triclinic TaPd<sub>7</sub>Pt<sub>4</sub> (P-1, #2) by r2SCAN meta-GGA → Ta 5d orbital occupancy per atom 3.6, occupied Ta 5d band center relative to the Fermi level -3.67 eV, Pd 4d orbital occupancy per atom 9.3, occupied Pd 4d band center relative to the Fermi level -2.84 eV, Pt 5d orbital occupancy per atom 9.0, occupied Pt 5d band center relative to the Fermi level -3.22 eV
orthorhombic Y<sub>4</sub>N<sub>2</sub>S<sub>3</sub> (Pnnm, #58) by r2SCAN meta-GGA → Y 4d orbital occupancy per atom 1.5, mean energy of the filled yttrium 4d states measured from the valence band edge -2.29 eV, N 2p orbital occupancy per atom 4.1, mean energy of the filled nitrogen 2p states measured from the valence band edge -1.31 eV, S 3p orbital occupancy per atom 4.8, mean energy of the filled sulfur 3p states measured from the valence band edge -2.54 eV
ScIr5Ga4 (P4/mmm) by r2SCAN meta-GGA → Ga 4p orbital occupancy per atom 2.2, occupied Ga 4p band center relative to the Fermi level -5.16 eV
rhombohedral K<sub>2</sub>TlRh<sub>3</sub>F<sub>12</sub> (R-3m, #166) by r2SCAN meta-GGA → K 3p orbital occupancy per atom 6.0, mean energy of the filled potassium 3p states measured from the valence band edge -12.09 eV, Tl 6s orbital occupancy per atom 1.9, mean energy of the filled thallium 6s states measured from the valence band edge -2.32 eV, Tl 6p orbital occupancy per atom 0.4, mean energy of the filled thallium 6p states measured from the valence band edge -3.86 eV
orthorhombic PrMnO<sub>3</sub> (Pnma, #62) by r²SCAN+U → Pr 5d orbital occupancy per atom 1.2, occupied Pr 5d band center relative to the Fermi level -4.25 eV, Mn 3d orbital occupancy per atom 4.9, occupied Mn 3d band center relative to the Fermi level -4.29 eV, O 2p orbital occupancy per atom 5.0, occupied O 2p band center relative to the Fermi level -3.79 eV
monoclinic C<sub>14</sub>H<sub>15</sub>BrN<sub>2</sub>O<sub>2</sub> (C2, #5) by r²SCAN+rVV10 → C 2p orbital occupancy per atom 2.7, mean energy of the filled carbon 2p states measured from the valence band edge -4.94 eV, H 1s orbital occupancy per atom 0.7, mean energy of the filled hydrogen 1s states measured from the valence band edge -5.29 eV, O 2p orbital occupancy per atom 4.6, mean energy of the filled oxygen 2p states measured from the valence band edge -3.24 eV
ScMnPdPt (F-43m) by r2SCAN meta-GGA → Pt 5d orbital occupancy per atom 9.1, occupied Pt 5d band center relative to the Fermi level -3.80 eV
monoclinic Cu<sub>2</sub>Sb<sub>2</sub>S<sub>5</sub> (C2/m, #12) by r²SCAN+rVV10 → Cu 3d orbital occupancy per atom 9.5, occupied Cu 3d band center relative to the Fermi level -2.54 eV, Sb 5s orbital occupancy per atom 1.8, occupied Sb 5s band center relative to the Fermi level -8.72 eV, Sb 5p orbital occupancy per atom 2.5, S 3p orbital occupancy per atom 4.6
cubic Y<sub>6</sub>Sn<sub>2</sub>ON (Fm-3m, #225) by r2SCAN meta-GGA → O 2p orbital occupancy per atom 4.9, occupied O 2p band center relative to the Fermi level -6.60 eV, N 2p orbital occupancy per atom 4.1, occupied N 2p band center relative to the Fermi level -4.47 eV
cubic ThCuIn (F-43m, #216) by r2SCAN meta-GGA → Th 6d orbital occupancy per atom 3.0, occupied Th 6d band center relative to the Fermi level -2.08 eV, Th 5f orbital occupancy per atom 0.4, occupied Th 5f band center relative to the Fermi level -1.70 eV, Cu 3d orbital occupancy per atom 9.6, occupied Cu 3d band center relative to the Fermi level -3.51 eV
Y5In2O (Pnma) by r2SCAN meta-GGA → Y 4d orbital occupancy per atom 1.9, occupied Y 4d band center relative to the Fermi level -1.68 eV, In 5s orbital occupancy per atom 1.2, occupied In 5s band center relative to the Fermi level -5.68 eV, In 5p orbital occupancy per atom 2.6, occupied In 5p band center relative to the Fermi level -1.60 eV
h-ferrosoferric oxide (Cmcm, #63) by r²SCAN+U → Fe 3d orbital occupancy per atom 5.8, mean energy of the filled iron 3d states measured from the valence band edge -5.76 eV, O 2p orbital occupancy per atom 5.2, mean energy of the filled oxygen 2p states measured from the valence band edge -4.10 eV
cubic Ni<sub>4</sub>AgIn (F-43m, #216) by r2SCAN meta-GGA → Ni 3d orbital occupancy per atom 8.9, occupied Ni 3d band center relative to the Fermi level -1.79 eV, Ag 4d orbital occupancy per atom 9.8, occupied Ag 4d band center relative to the Fermi level -5.16 eV, In 5s orbital occupancy per atom 1.2, occupied In 5s band center relative to the Fermi level -6.98 eV
hexagonal YNiSb (P6<sub>3</sub>/mmc, #194) by r2SCAN meta-GGA → Y 4d orbital occupancy per atom 2.1, occupied Y 4d band center relative to the Fermi level -2.68 eV, Ni 3d orbital occupancy per atom 9.0, occupied Ni 3d band center relative to the Fermi level -1.71 eV, Sb 5s orbital occupancy per atom 1.5, occupied Sb 5s band center relative to the Fermi level -10.30 eV
tetragonal ordered BaAu<sub>2</sub>In<sub>1.5</sub>Ga<sub>0.5</sub> (P-4m2, #115) by r2SCAN meta-GGA → Ba 5p orbital occupancy per atom 6.0, occupied Ba 5p band center relative to the Fermi level -13.75 eV, Au 5d orbital occupancy per atom 9.6, occupied Au 5d band center relative to the Fermi level -4.73 eV, In 5s orbital occupancy per atom 1.5, occupied In 5s band center relative to the Fermi level -5.44 eV
tetragonal TmAgTe2 by r²SCAN+rVV10 → Ag 4d orbital occupancy per atom 9.9, mean energy of the filled silver 4d states measured from the valence band edge -4.22 eV, Tm 5d orbital occupancy per atom 1.9, Te 5s orbital occupancy per atom 1.7, mean energy of the filled tellurium 5s states measured from the valence band edge -11.22 eV, Te 5p orbital occupancy per atom 4.6
monoclinic Zn<sub>7</sub>Al<sub>5</sub> (C2/m, #12) by r2SCAN meta-GGA → Zn 3d orbital occupancy per atom 10, occupied Zn 3d band center relative to the Fermi level -7.91 eV, Al 3p orbital occupancy per atom 2.7, occupied Al 3p band center relative to the Fermi level -4.32 eV
TiO (Cm) by r²SCAN+U → Ti 3d orbital occupancy per atom 2.5, occupied Ti 3d band center relative to the Fermi level -2.77 eV, O 2p orbital occupancy per atom 5.0, occupied O 2p band center relative to the Fermi level -6.53 eV
monoclinic Au<sub>3</sub>In<sub>2</sub>Ga<sub>2</sub> (C2/m, #12) by r2SCAN meta-GGA → Ga 4s orbital occupancy per atom 1.3, occupied Ga 4s band center relative to the Fermi level -6.39 eV, Ga 4p orbital occupancy per atom 2.1, occupied Ga 4p band center relative to the Fermi level -3.79 eV
monoclinic LaV(PO<sub>4</sub>)<sub>2</sub> (C2/m, #12) by r²SCAN+U → P 3p orbital occupancy per atom 1.0, mean energy of the filled phosphorus 3p states measured from the valence band edge -6.36 eV, O 2p orbital occupancy per atom 5.0, mean energy of the filled oxygen 2p states measured from the valence band edge -4.09 eV
LiLaIn2Cl6 (C2/m) by r²SCAN+rVV10 → Cl 3p orbital occupancy per atom 5.5, mean energy of the filled chlorine 3p states measured from the valence band edge -2.31 eV
monoclinic C<sub>14</sub>H<sub>9</sub>N<sub>3</sub>O<sub>3</sub> (P2<sub>1</sub>, #4) by r²SCAN+rVV10 → C 2p orbital occupancy per atom 2.7, mean energy of the filled carbon 2p states measured from the valence band edge -4.80 eV, H 1s orbital occupancy per atom 0.7, mean energy of the filled hydrogen 1s states measured from the valence band edge -5.64 eV, O 2p orbital occupancy per atom 4.3, mean energy of the filled oxygen 2p states measured from the valence band edge -4.13 eV
rhombohedral Sc<sub>7</sub>CBr<sub>12</sub> (R3, #146) by r²SCAN+rVV10 → Sc 3d orbital occupancy per atom 1.8, mean energy of the filled scandium 3d states measured from the valence band edge -3.10 eV, C 2p orbital occupancy per atom 3.5, mean energy of the filled carbon 2p states measured from the valence band edge -3.08 eV, Br 4p orbital occupancy per atom 5.4, mean energy of the filled bromine 4p states measured from the valence band edge -5.09 eV
hexagonal BaPt<sub>6</sub>Ga<sub>4</sub> (P-6m2, #187) by r2SCAN meta-GGA → Ba 5p orbital occupancy per atom 5.9, occupied Ba 5p band center relative to the Fermi level -13.08 eV, Pt 5d orbital occupancy per atom 9.0, occupied Pt 5d band center relative to the Fermi level -3.53 eV, Ga 4s orbital occupancy per atom 1.2, occupied Ga 4s band center relative to the Fermi level -7.18 eV
Ta2MnRu3 (P4/mmm) by r2SCAN meta-GGA → Ta 5d orbital occupancy per atom 3.7, occupied Ta 5d band center relative to the Fermi level -3.68 eV, Mn 3d orbital occupancy per atom 5.5, occupied Mn 3d band center relative to the Fermi level -2.83 eV, Ru 4d orbital occupancy per atom 7.4, occupied Ru 4d band center relative to the Fermi level -3.20 eV
TiNiAs (Pnma) by r2SCAN meta-GGA → Ti 3d orbital occupancy per atom 3.1, occupied Ti 3d band center relative to the Fermi level -2.26 eV, Ni 3d orbital occupancy per atom 8.9, occupied Ni 3d band center relative to the Fermi level -2.52 eV, As 4s orbital occupancy per atom 1.5, occupied As 4s band center relative to the Fermi level -12.86 eV
orthorhombic PdPt<sub>2</sub>Cu<sub>2</sub> (Cmmm, #65) by r2SCAN meta-GGA → Pd 4d orbital occupancy per atom 9.4, occupied Pd 4d band center relative to the Fermi level -2.65 eV, Pt 5d orbital occupancy per atom 9.0, occupied Pt 5d band center relative to the Fermi level -3.12 eV, Cu 3d orbital occupancy per atom 9.7, occupied Cu 3d band center relative to the Fermi level -2.35 eV
orthorhombic YGaAl<sub>2</sub> (Cmcm, #63) by r2SCAN meta-GGA → Y 4d orbital occupancy per atom 2.3, occupied Y 4d band center relative to the Fermi level -1.94 eV, Ga 4s orbital occupancy per atom 1.1, occupied Ga 4s band center relative to the Fermi level -6.18 eV, Ga 4p orbital occupancy per atom 2.2, occupied Ga 4p band center relative to the Fermi level -2.82 eV
monoclinic Y<sub>4</sub>AuPSe<sub>2</sub> (P2/m, #10) by r2SCAN meta-GGA → Se 4p orbital occupancy per atom 4.6, occupied Se 4p band center relative to the Fermi level -4.56 eV
triclinic Tl<sub>2</sub>Ni(H<sub>2</sub>P<sub>2</sub>O<sub>7</sub>)<sub>2</sub>·2H<sub>2</sub>O (P-1, #2) by r²SCAN+U+rVV10 → H 1s orbital occupancy per atom 0.4, mean energy of the filled hydrogen 1s states measured from the valence band edge -7.41 eV, P 3p orbital occupancy per atom 1.1, mean energy of the filled phosphorus 3p states measured from the valence band edge -5.76 eV, O 2p orbital occupancy per atom 5.0, mean energy of the filled oxygen 2p states measured from the valence band edge -3.44 eV
tetragonal La<sub>2</sub>Pt<sub>3</sub>GaGe<sub>4</sub> (P-4m2, #115) by r2SCAN meta-GGA → Ga 4s orbital occupancy per atom 1.1, occupied Ga 4s band center relative to the Fermi level -6.80 eV, Ga 4p orbital occupancy per atom 2.0, occupied Ga 4p band center relative to the Fermi level -4.39 eV, Ge 4s orbital occupancy per atom 1.4, occupied Ge 4s band center relative to the Fermi level -9.11 eV
tetragonal Ti<sub>8</sub>Cu<sub>3</sub>Zn (P4/mmm, #123) by r2SCAN meta-GGA → Ti 3d orbital occupancy per atom 3.0, occupied Ti 3d band center relative to the Fermi level -1.49 eV, Cu 3d orbital occupancy per atom 9.7, occupied Cu 3d band center relative to the Fermi level -3.58 eV, Zn 3d orbital occupancy per atom 9.9, occupied Zn 3d band center relative to the Fermi level -7.41 eV